Simulation summary

Calculations on monoclinic Al2O3 (100)/TiAl (001) with r2SCAN+rVV10 (remark: this method missed its lab check) yield a film material's bulk k-value (static, out-of-plane) of 8.03 and a bulk-crystal electronic permittivity of the film material in the film's out-of-plane direction of 3.01.

Calculations on β-Ga2O3 (-201) with an ErBi overlayer with r²SCAN yield an interface energy E_int of -3.60 J m-2.

With a dielectric-dependent hybrid + SOC, we obtain for the interface of YScO3 with CaTi0.75Ge0.25O3, strained to SrTiO3 (001) a valence band offset ΔE_v (positive if lower in CaTi0.75Ge0.25O3) of 0.084 eV, a computed E_g(YScO3) of 6.835 eV and a computed E_g(CaTi0.75Ge0.25O3) of 4.046 eV.

Calculations on R32 Ni3Se2(10-11) on F-43m LiZnP(110) with r2SCAN+rVV10 (remark: this method failed a lab check: work of separation) yield a work of separation of 0.75 J m-2.

With r2SCAN+rVV10, we obtain for LiGa (110)/MgO (100) (remark: this method failed a lab check: work of separation) a work of separation of 0.59 J m-2.

With r2SCAN+rVV10 with HSE06 band edges, we obtain for P-3m1 BaMg2Sb2(10-11) on Cmce BaSiN2(010) a valence band offset ΔE_v (positive if lower in BaSiN2) of 0.94 eV and a conduction band offset ΔE_c (positive if lower in BaSiN2) of -2.03 eV.

With r2SCAN+rVV10, we obtain for Pnma Ca2Si(001) on I41/a SrWO4(112) a work of separation of 1.13 J m-2, a shortest interfacial contact distance of 2.25 Å and an interfacial dipole of -0.10 eV.

With r2SCAN with HSE06 band edges, we obtain for 4H-SiC (000-1) with a ScRh3 overlayer (remark: this method failed its lab check) an n-type SBH of 1.01 eV and a p-type SBH of 2.13 eV.

Calculations on BeP2 (11-1)/cubic HfO2 (111) with r2SCAN+rVV10 yield a work of separation of 1.41 J m-2, a shortest interfacial contact distance of 1.58 Å and an interfacial dipole of 0.74 eV.

Calculations on the interface of Hg0.4375Cd0.25Mg0.3125Te with CdTe, strained to CdTe (001) with HSE06 + SOC yield a conduction band offset ΔE_c (positive if lower in Hg0.4375Cd0.25Mg0.3125Te) of 0.277 eV, a valence band offset ΔE_v (positive if lower in CdTe) of 0.043 eV, a computed E_g(Hg0.4375Cd0.25Mg0.3125Te) of 0.946 eV and a computed E_g(CdTe) of 1.266 eV.

Calculations on the Be0.7Ta0.3O0.88N0.38/4H-SiC heterojunction with r²SCAN (remark: a learned potential made the glass) yield a density of the dielectric of 5.337 g/cm^3 and a relative permittivity of the insulating film at optical frequencies of 4.026.

With r2SCAN+rVV10, we obtain for TaRu (101)/KMgF3 (100) a shortest interfacial contact distance of 2.11 Å and an interfacial dipole of 1.61 eV.

With r²SCAN, we obtain for H-terminated diamond (001) with a PtCoO2 overlayer an interface energy E_int of -0.26 J m-2.

Calculations on P63/mmc La(0001) on I4/mcm W5Si3(110) with r2SCAN+rVV10 yield a work of separation of 2.90 J m-2, a shortest interfacial contact distance of 2.95 Å and a work function of La minus that of W5Si3 of -1.29 eV.

Calculations on a bilayer with WS2 on top of GaSe with HSE06 with r2SCAN's spin-orbit shift yield a computed E_g(GaSe) of 2.983 eV and a computed E_g(WS2) of 2.044 eV.

With r2SCAN+rVV10, we obtain for the SiC (110) (zinc blende type)–Y (0001) interface (remark: this method failed its lab check) a work of separation of 3.73 J m-2, an adhesion work (no more than twice the surface energy of the metal) of 2.42 J m-2 and a Young–Dupré contact angle of 0 degrees.

Calculations on Ni3Ge (111)/Ti (0001) with r2SCAN+rVV10 yield a work of separation of 4.92 J m-2, a shortest interfacial contact distance of 2.36 Å and a work function of Ni3Ge minus that of Ti of 0.29 eV.

Calculations on TaN (10-11) [P-62m]/TiRe (110) with r2SCAN+rVV10 yield a work of separation of 4.20 J m-2, a shortest interfacial contact distance of 2.00 Å and a work function of TaN minus that of TiRe of -0.68 eV.

Calculations on a crystalline Ta3HfN4 gate electrode on HfO2 with r²SCAN (remark: a learned potential made the glass; this method failed its lab check) yield an effective gate work function φ_m,eff of 4.454 eV.

Calculations on I4/mmm La2BiO2(103) on R-3m CaGa2As2(10-14) with r2SCAN+rVV10 yield a shortest interfacial contact distance of 2.26 Å and an interfacial dipole of 0.03 eV.

With r2SCAN+rVV10, we obtain for R-3m MgB9N(0001) on F-43m InSb(111)A a work of separation of 1.10 J m-2, a shortest interfacial contact distance of 2.23 Å and an interfacial dipole of -0.09 eV.

With r2SCAN+rVV10, we obtain for P6/mmm ScB2(0001) on R3m InSe(0001) a shortest interfacial contact distance of 2.53 Å and an interfacial dipole of -1.28 eV.

With r2SCAN+rVV10, we obtain for InSb (110)/HfPdSn (110) a work of separation of 2.17 J m-2, a shortest interfacial contact distance of 2.68 Å and an interfacial dipole of -0.37 eV.

Calculations on a CaCrO4 (100)/As2Te3 (001) stack with r2SCAN+rVV10 with HSE06 band edges yield a valence band offset ΔE_v (positive if lower in As2Te3) of -3.24 eV and a conduction band offset ΔE_c (positive if lower in As2Te3) of -0.35 eV.

With r2SCAN+rVV10, we obtain for MgI2 (0001)/Rb2SnCl6 (111) a work of separation of 0.19 J m-2, a shortest interfacial contact distance of 3.67 Å and an interfacial dipole of 0.16 eV.

Calculations on a cubic ZnS (111)A/Er2O2Se (0001) stack with r2SCAN+rVV10 with HSE06 band edges (remark: 4f levels left out) yield a valence band offset ΔE_v (positive if lower in Er2O2Se) of -0.60 eV and a conduction band offset ΔE_c (positive if lower in Er2O2Se) of -0.17 eV.

Calculations on TaB2 (0001)/Ba3P2O8 (0001) with r2SCAN+rVV10 (remark: this method failed a lab check: work of separation) yield a work of separation of 0.47 J m-2.

Calculations on a PtSb (10-11)/MgF2 (110) Schottky contact with r2SCAN+rVV10 with HSE06 band edges (remark: this method failed a lab check: a barrier's change between two metals on one substrate) yield an n-type SBH of 3.79 eV and a p-type SBH of 5.84 eV.

With r2SCAN+rVV10, we obtain for the Ta-terminated TaN (0001) (ε-TaN type)–Ir (111) interface (remark: this method failed its lab check) a work of separation of 6.74 J m-2, an adhesion work (no more than twice the surface energy of the metal) of 5.81 J m-2 and a Young–Dupré contact angle of 0 degrees.

With r2SCAN+rVV10 with HSE06 band edges, we obtain for an Ag3AsS4 (110)/triclinic HfZrO4 (101) [baddeleyite (-101)] stack a valence band offset ΔE_v (positive if lower in HfZrO4) of 1.63 eV and a conduction band offset ΔE_c (positive if lower in HfZrO4) of -2.15 eV.

Calculations on Si (111) with a ZrRuSi overlayer with r²SCAN yield an interface energy E_int of 0.81 J m-2.

With r2SCAN+rVV10, we obtain for P63/mmc Ti3Al(0001) on P312 SrGeTeO6(0001) (remark: this method failed a lab check: work of separation) a work of separation of 0.39 J m-2.